Simulation summary

* pristine Ru(0001) compared to a-Ta2O5 with a surface OH density of 4.7 per nm², initial uptake of bis(ethylcyclopentadienyl)ruthenium after the inhibitor 3-hexyne (100 Pa; a layer with a one-molecule gap in each cell wherever it stays), precursor supplied at 10 Pa: transition-state theory on r²SCAN+rVV10 (no better than guessing on published processes) (remark: this method missed its lab check on sticking probabilities; first steps on ideal surfaces, not a film's selectivity; one patch of a glass that a learned potential made; the slab has a lower form; this approach missed its lab check on selectivity; uptake on Ru(0001) is rough) log10 of the uptake rate on Ru(0001) over that on Ta2O5 (250 °C) 4.0, log10 of the uptake rate on Ru(0001) over that on Ta2O5 (350 °C) 3.4